Calculated properties

β-Si3N4(0001) with 6.0 NH2 and 6.0 NH per nm², after adsorbing 5.3 HF per nm², 1.50 nm² cell
functional: r2SCAN+rVV10
remark: from a provisional projection
mean F-Si ICOHP for added fluorine bonded to 1 Si: -8.60 eV
⟨ICOBI⟩(F–Si), added F, CN_Si = 1: 0.63